Simulation summary

[WC] cubic cobalt (Co) (#225), Zn on a lattice site (Zn_Co), substituted fraction x = 1/27: average DOS within approximately ±0.4 eV of the Fermi level = 1.095 states/eV per atom, spin polarisation in the vicinity of the Fermi level = -58.21 %, net spin magnetic moment per cell = 41.48 μB, highest spin moment of any atom = 1.690 μB
[RPBE] trigonal Hf2SSe2Te (#156) (remark: doubtful): average DOS within approximately ±0.4 eV of the Fermi level = 0.138 states/eV per atom
[LDA] hexagonal SrPd5 (#191): average DOS within approximately ±0.4 eV of the Fermi level = 0.811 states/eV per atom
[PBE] tetragonal AgAl3 (#123), neutral Al interstitial (Al_i), (001)-oriented, in-plane biaxial strain of -1%, supercell size 32 atoms: average DOS within approximately ±0.4 eV of the Fermi level = 0.308 states/eV per atom
[LDA] TiMoCo (Ima2): average DOS within approximately ±0.4 eV of the Fermi level = 1.077 states/eV per atom
[LDA] hexagonal MoRuN2 (#194): average DOS within approximately ±0.4 eV of the Fermi level = 0.741 states/eV per atom
[PBEsol] tetragonal NbVO4 (#109): average DOS within approximately ±0.4 eV of the Fermi level = 0.408 states/eV per atom, spin polarisation in the vicinity of the Fermi level = 75.48 %, highest spin moment of any atom = 1.285 μB
[AM05] trigonal TaVN2 (#157): average DOS within approximately ±0.4 eV of the Fermi level = 0.221 states/eV per atom
[PBEsol] CoPt2NiAl4 (Amm2), neutral Co vacancy, under +1.5% of biaxial strain in the (001) plane (on the ordered crystal's own axes), 32-atom cell: average DOS within approximately ±0.4 eV of the Fermi level = 0.451 states/eV per atom, spin polarisation in the vicinity of the Fermi level = -1.53 %, net spin magnetic moment per cell = 0.698 μB, highest spin moment of any atom = 0.382 μB
[PBEsol] orthorhombic ordered W0.25Mo0.75N (#42): average DOS within approximately ±0.4 eV of the Fermi level = 0.527 states/eV per atom
[r2SCAN+D3(BJ)] trigonal TaMoS3Se (#156), S-site I (I_S) (site 1 of 3), substituted fraction x = 1/12: average DOS within approximately ±0.4 eV of the Fermi level = 0.223 states/eV per atom
[r²SCAN] TaWSe4, Ta-site Sb (Sb_Ta) in a sheet, substituted fraction x = 1/6: average DOS within approximately ±0.4 eV of the Fermi level = 0.287 states/eV per atom
[LDA] monoclinic Fe3NiB4 (#6): average DOS within approximately ±0.4 eV of the Fermi level = 0.672 states/eV per atom, spin polarisation in the vicinity of the Fermi level = -49.35 %, highest spin moment of any atom = 0.879 μB
[vdW-DF] hexagonal MoVS4 (#187): average DOS within approximately ±0.4 eV of the Fermi level = 0.254 states/eV per atom, spin polarisation in the vicinity of the Fermi level = -24.63 %, highest spin moment of any atom = 0.880 μB
[PBEsol] WNbO4 (Cmmm), N substituting for O (next to 1 Nb and 2 W), 6.25% N (remark: doubtful: the cells may differ in a second way, such as a distortion that only some of them made, so their differences needn't come from the stated change): average DOS within approximately ±0.4 eV of the Fermi level = 0.397 states/eV per atom
[r²SCAN] cubic ordered Sn0.5Ge0.5 (#216): average DOS within approximately ±0.4 eV of the Fermi level = 0.043 states/eV per atom